First-principles data

Formula  Space group  Case  Functional  Remark  Result
Zr4P2Se3S  Pm, no. 6  uniaxial [100] strain of -2.25%, laterally clamped  HSE06+D3(BJ)  -  calculated band gap E_g 0.00 eV
CuPd2Fe  P4/mmm, no. 123  -0.75% strain applied along the [001] axis  GGA-PBEsol  -  density of states N(E) averaged over approximately E_F ± 0.2 eV 0.678 states/eV per atom; ⟨v_F⟩ 4.405 10⁵ m/s; spin polarization around the Fermi energy -52.60 %; maximum site-projected spin moment 3.013 μB; energy relative to the unstrained structure 0.225 meV/atom; stress along the uniaxial loading direction (positive for tension) -0.532 GPa
GaInAs2  Cm, no. 8  +1.5% (001) biaxial strain  SG4  -  lowest zone-center optical phonon frequency (negative if imaginary) 38.03 cm^-1
RhYTe  F-43m, no. 216  -  PET-MAD-S 1.6 (machine-learned potential)  -  bulk modulus K 104 GPa
GaMn  Cmcm, no. 63  -  WC  -  calculated band gap E_g 0.00 eV
LaLiSe2  R-3m, no. 166  -  GGA-PBEsol  -  lowest zone-center optical phonon frequency (negative if imaginary) 122.2 cm^-1
Hf2S  P-3m1  -  AM05  -  density of states N(E) averaged over approximately E_F ± 0.2 eV 0.273 states/eV per atom; ⟨v_F⟩ 4.982 10⁵ m/s
AgMgRbTe2  I-4m2, no. 119  -  evGW@r²SCAN  -  calculated band gap E_g 2.96 eV
Mg2SrAsP  P3m1, no. 156  SL with (m, n) = (3, 3)  DFT-LDA  -  calculated band gap E_g 1.18 eV
ZnAgNi2  P4/mmm, no. 123  -  RPA@r²SCAN  -  heat of formation 0.01 eV per atom
BeCN2  I-4m2, no. 119  under 10 GPa  G0W0+BSE  -  lowest direct exciton binding energy 1.030 eV; n(589 nm) with excitonic effects 1.921
Cd3MgS2Se2  R3m, no. 160  -  HSE06 hybrid DFT  -  atomic volume 26.5 A^3/atom
MgLaNO  P4/mmm  -  GGA-PBEsol  -  atomic volume 15.1 A^3/atom
BaB2SnO6  R-3  -  r2SCAN meta-GGA  -  heat of formation -2.61 eV per atom
Sc2Zr4C3  C2/m, no. 12  -  GGA-PBEsol  -  polycrystalline P-wave velocity 6.042 km/s; v_t (polycrystal) 3.408 km/s; θ_D from elastic constants 440.2 K
Ag2In2AuSb  R-3m, no. 166  -  PET-OMAD-S (machine-learned potential)  -  bulk modulus K 67 GPa
Ti4Si3Ge  Cmmm, no. 65  -  vdW-DF3-opt1  -  atomic volume 14.7 A^3/atom
AuNb  P4/mmm, no. 123  -  r2SCAN meta-GGA  without LO-TO splitting  maximum zone-center phonon frequency (no LO-TO splitting) 178 cm^-1
Ca4N2ClI  P-6m2, no. 187  under 4 GPa  HSE06 hybrid DFT  -  calculated minimum direct band gap 3.570 eV
Zn3Be2Se5  R3m, no. 160  -  r2SCAN meta-GGA  without LO-TO splitting  maximum zone-center phonon frequency (no LO-TO splitting) 546 cm^-1
Ni2Ga2Si  P-3m1  -  HSE06 hybrid DFT  -  calculated band gap E_g 0.00 eV
Ir4Zr3HfAs4  P-43m, no. 215  -  PET-OMAD-S (machine-learned potential)  -  G_Hill 47.41 GPa; Young's modulus (Voigt–Reuss–Hill average) 128.5 GPa; maximum zone-centre phonon frequency ω_max of the modelled cell 237.1 cm^-1; alloy formation enthalpy from the F-43m parent compounds ZrIrAs and HfIrAs -0.916 meV/atom; Poisson's ratio from the Hill-averaged bulk and shear moduli 0.355; polycrystalline P-wave velocity 4.354 km/s
CuLiAuPSe4  I-4, no. 82  -  r2SCAN meta-GGA  -  maximum zone-centre phonon frequency ω_max of the modelled cell 382.7 cm^-1
BiIn4  P-3m1, no. 164  +1.6% strain applied along the [1-100] axis  r2SCAN meta-GGA  -  lattice parameter a 3.498 Å; c-axis length 13.35 Å; volumetric mass density 7.949 g cm⁻³; average nearest-neighbour interatomic distance 3.304 Å; shortest In–neighbor distance in the first coordination shell 3.268 Å; longest center-to-vertex distance in the In coordination polyhedron 3.498 Å
AlGa3PAs3  Amm2, no. 38  -  HSE06 hybrid DFT  -  calculated minimum direct band gap 1.734 eV
Rh3Ga  I4/mmm, no. 139  -  HISS  -  atomic volume 13.5 A^3/atom
SnCuNi2  I4/mmm, no. 139  -  GGA-PBEsol  -  lowest zone-center optical phonon frequency (negative if imaginary) 149.8 cm^-1; ρ_ab (phonon-limited, 300 K) 8.879 μΩ cm; phonon-limited resistivity along the c axis at room temperature 5.676 μΩ cm; electron-phonon coupling strength λ 0.250; mean free path of electrons at room temperature 12.62 nm
CuSnSb2  Cmmm  -  PET-MAD-S 1.6 (machine-learned potential)  without LO-TO splitting  maximum zone-center phonon frequency (no LO-TO splitting) 193 cm^-1
TaIrO4  I4_1md, no. 109  -  HSE06 hybrid DFT  without LO-TO splitting  maximum zone-center phonon frequency (no LO-TO splitting) 867 cm^-1
wurtzite InP  P6_3mc, no. 186  +1.5% strain applied along the [1-100] axis  Vashishta (force field)  -  energy relative to the unstrained structure 1.448 meV/atom; stress along the uniaxial loading direction (positive for tension) 1.184 GPa
NaK3Rb2Cs2S4  Fmm2, no. 42  -  PET-OMat-S (machine-learned potential)  -  heat of formation -1.02 eV per atom
Ga2InZn3Pd3Rh3  Cmm2, no. 35  under 4 GPa  r2SCAN meta-GGA  -  calculated band gap E_g 0.00 eV